Within r²SCAN+rVV10, the Zn₂Cd₂TeSe₃(101) surface (C2, no. 5) (outermost layer ZnSe, subsurface Cd₂TeSe, from the bulk band edges) is found to have an electron affinity (EA) of 4.52 eV.
Within DFT-HSE06, the SO₃(10-1) surface (P2₁/c, no. 14) (outermost layer 2 O, subsurface S, from the bulk band edges) is found to have an electron affinity (EA) of 3.05 eV.
Within DFT-HSE06, the (31-1) surface of BaC2 (C2/c) (ending in BaC2 over BaC2, from the bulk band edges) is found to have an electron affinity (EA) of 2.00 eV.
Within r²SCAN+U, the FeCsBP₃O₁₁(001) surface (Pnma, no. 62) (outermost layer 2 O, subsurface O, from the bulk band edges) is found to have an electron affinity (EA) of 5.19 eV.
the SnGeS₃(110) surface (P2₁/c, no. 14) (outermost layer Sn, subsurface S, from the bulk band edges) was studied in DFT-HSE06, where its electron affinity (EA) equals 3.06 eV.
The (01-1) surface of In2O(PO4) (P-1) (ending in O over O, from the bulk band edges) was studied in DFT-r2SCAN, where its electron affinity (EA) equals 4.15 eV.
the MnCuSbO₆(100) surface (P4₂nm, no. 102) (outermost layer 3 O, subsurface CuMnSb, pattern: 2 of 2 that end so, from the bulk band edges) was studied in r²SCAN+U, where its electron affinity (EA) equals 7.30 eV.
the HgCu₂SiSe₄(112) surface (I-42m, no. 121) (outermost layer 2 Se, subsurface Se, from the bulk band edges) was studied in DFT-HSE06, where its electron affinity (EA) equals 4.87 eV.